Simulation summary

Within vdW-DF-cx, Sr5CaAs4P2 in Amm2 (remark: doubtful: it includes the strain energy of another functional's geometry) is found to have a ΔH_mix relative to Ca3As2P (P-62m) and Sr3As2P (P-62m) of 5.888 meV per atom.